Computed values

When AlHf2LiO6 (space group Pmm2, No. 25) is calculated with DFT-PBEsol (remark: doubtful: it includes the strain energy of another functional's geometry), the ΔHf is -3.0 eV per atom. We ran DFT-r2SCAN on CsLiNb2S6 (space group R32, No. 155) (remark: doubtful: it includes the strain energy of another functional's geometry) and found that its ΔHf is -1.0 eV per atom. When AuLa2Zn (space group P4/mmm, No. 123) is calculated with DFT-PBE, the ΔHf is -0.6 eV per atom. We ran DFT-PBE on NaLiMn4S8 (space group F-43m) (remark: doubtful: it includes the strain energy of another functional's geometry) and found that its ΔHf is -0.7 eV per atom. When w-AlN is calculated with PBEsol+D3(BJ) (remark: doubtful: it includes the strain energy of another functional's geometry), the ΔHf is -1.5 eV per atom. In the lab, it shows a formation enthalpy of -318 kJ/mol (hexagonal, 298.15 K). When HfZrNi2Al2 (space group P-62m) is calculated with revTPSS (remark: doubtful: it includes the strain energy of another functional's geometry), the ΔHf is -0.6 eV per atom. When MoSeTe (space group P-3m1, No. 164) is calculated with rVV10, the ΔHf is -0.4 eV per atom. When CaLa2ZrO6 (space group P21/c) is calculated with DFT-PBE, the ΔHf is -3.3 eV per atom. We ran PBE+D3(BJ) on BiCl4Cu (space group C2/m, No. 12) and found that its ΔHf is -0.8 eV per atom. We ran DFT-r2SCAN on N2OSi2 (space group Cmc21, No. 36) and found that its ΔHf is -1.8 eV per atom. Experimentally, N2OSi2 (Cmc21) has a formation enthalpy of -887.5 kJ/mol (sinoite, 298.15 K). When GeNi4Si (space group P-6m2, No. 187) is calculated with MACE-MPA-0 (machine-learned potential), the ΔHf is -0.4 eV per atom. When BiNbO6Sr2 (space group I4/m, No. 87) is calculated with DFT-PBE (remark: doubtful: it includes the strain energy of another functional's geometry), the ΔHf is -2.4 eV per atom. When As2Cl2CrZn3 (space group Cmm2, No. 35) is calculated with DFT (LDA) (remark: doubtful: it includes the strain energy of another functional's geometry), the ΔHf is -0.3 eV per atom. We ran SevenNet-l3i5 (machine-learned potential) on CNb2P2Ta (space group Cm, No. 8) and found that its ΔHf is -0.6 eV per atom. When CNZr2 (space group R-3m, No. 166) is calculated with revTPSS (remark: doubtful: it includes the strain energy of another functional's geometry), the ΔHf is -1.5 eV per atom. When MoWP2Cl2 (space group P-6m2) is calculated with DFT (LDA), the ΔHf is -0.4 eV per atom. We ran DFT-r2SCAN on CsCl-type AgLi and found that its ΔHf is -0.2 eV per atom. We ran DFT-PBEsol on LaScTa2O8 (space group P2) (remark: doubtful: it includes the strain energy of another functional's geometry) and found that its ΔHf is -3.2 eV per atom. We ran PET-MAD-S 1.6 (machine-learned potential) on AlAs3GaIn (space group P3m1, No. 156) and found that its ΔHf is -0.4 eV per atom. We ran AM05 on AuCuHg2Si2 (space group F222, No. 22) (remark: doubtful: it includes the strain energy of another functional's geometry) and found that its ΔHf is 0.2 eV per atom. When SnHfSi2O8 (space group Pm) is calculated with DFT-PBEsol, the ΔHf is -2.6 eV per atom. When CrSi2 (space group I4/mmm, No. 139) is calculated with PET-OMat-S (machine-learned potential), the ΔHf is -0.4 eV per atom. Measurements on CrSi2 (P6222) find a formation enthalpy of -80 kJ/mol (298 K). We ran revTPSS on CCrHfN (space group Cm, No. 8) (remark: doubtful: it includes the strain energy of another functional's geometry) and found that its ΔHf is -0.9 eV per atom. When LuO7Si2Y (space group C2, No. 5) is calculated with DFT-PBE (remark: doubtful: it includes the strain energy of another functional's geometry), the ΔHf is -3.3 eV per atom.